Calculated properties

Compound & Space group & Case & Method & Remark & Result \\
\hline
NbTaAl$_2$O$_8$ & Cm, monoclinic & (100) in-plane biaxial strain of -1% & PBEsol & - & calculated band-gap energy 3.72 eV \\
Sn$_2$AgSb & P4/mmm, tetragonal & - & PBEsol & - & calculated band-gap energy 0.00 eV \\
Ba3Sr3Pb2SbGe3 & C2 & - & SevenNet-0 (machine-learned potential) & - & G$_{VRH}$ 11.70 GPa; VRH-averaged elastic modulus E 31.01 GPa; Poisson's ratio ν$_H$ in the Hill approximation 0.325; polycrystalline longitudinal sound velocity 2.871 km s⁻¹; speed of sound (shear waves, polycrystal) 1.463 km s⁻¹; Debye temperature derived from elastic moduli 147.6 K \\
In$_4$B$_2$P$_5$Sb & P3m1, trigonal & - & PET-OMat-S (machine-learned potential) & - & wavenumber of the lowest-lying optical phonon at the Brillouin zone centre (negative if imaginary) 25.78 cm^-1 \\
Ca$_4$Zn$_2$N$_2$BiSb & P4/mmm, tetragonal & P4/mmm ordering, 0% unlike pairs & PBEsol & - & atomic volume 19.9 Å3/atom \\
CoAu2CuSn2 & C2/m & - & SOGGA & doubtful: it includes the strain energy of another functional's geometry & ΔH$_f$ -0.08 eV atom⁻¹ \\
Fe$_5$ZrSc$_4$ & P4/mmm, tetragonal & - & LDA & - & atomic volume 14.2 Å3/atom \\
RbBrCl2 & R-3m & -2% biaxial strain in the (0001) plane & G0W0+BSE & - & exciton binding energy (lowest direct state) 2.605 eV; lowest bright exciton energy 4.327 eV; refractive index n at 589 nm with electron-hole interaction 1.870 \\
AlCuS$_2$ & P4$_2$/m, tetragonal & - & WC & doubtful: it relaxed to a cell whose proportions differ from the given one's by over 8% & ΔH$_f$ -0.72 eV atom⁻¹ \\
BaSrGa2F10 & Imm2 & - & HSE06+BSE & - & exciton binding energy (lowest direct state) 1.849 eV; lowest bright exciton energy 5.864 eV; refractive index n at 589 nm with electron-hole interaction 1.483 \\
Au$_5$Hf & Cmmm, orthorhombic & - & HSE06 & - & calculated band-gap energy 0.00 eV \\
MoNbSeTe$_3$ & P$\bar{6}$m2, hexagonal & - & r2SCAN+rVV10 & - & atomic volume 25.1 Å3/atom \\